Crystal & Space group & Functional & Remark & Highest-frequency Γ mode without LO–TO splitting [cm-1] \\
\hline
Li2AcAlSe3S & Cm & DFT (PBEsol) & without LO-TO splitting & 424 \\